HSE06 predicts that a two-dimensional crystal of Br2I4Na2Re (remark: doubtful: it includes the strain energy of another functional's geometry) has an energy of mixing from Na2ReI6 and Na2ReBr6 as such sheets of 1.785 meV/atom.